Simulation summary

At the r²SCAN+rVV10 level, hexafluoro-1,3-butadiene adsorbed on clean Cu(100) (molecular adsorption, coverage 0.99 nm⁻²) (remark: this method missed its lab check) shows an adsorbate binding energy Eb (more negative = stronger binding) of -1.26 eV.
At the rev-vdW-DF2//r²SCAN+rVV10 level, CoCp(CO)2 adsorbed on bare MgO(100) (molecular adsorption, coverage 0.71 nm⁻²) (remark: not checked against measurements) shows an adsorbate binding energy Eb (more negative = stronger binding) of -0.57 eV.
According to ωB97M-V//r²SCAN+rVV10, H₂O₂ adsorbed on fluorinated bixbyite Y₂O₃(111) with 3.1 bridging F per nm² (molecular adsorption, coverage 0.52 nm⁻²) (remark: not checked against measurements; at best metastable, as a reacted form is lower in r2SCAN+rVV10) has an adsorbate binding energy Eb (more negative = stronger binding) of -1.29 eV.
At the rev-vdW-DF2 level, surface-bound CH₃C(CH₂)CH₃ on aluminum-terminated Ni₂Al₃(101̄1) (remark: this method missed its lab check) shows an adsorption energy ΔE_ads (exothermic negative) of -1.48 eV and an energy of formation from CH₄(g) and H₂(g) of 1.81 eV.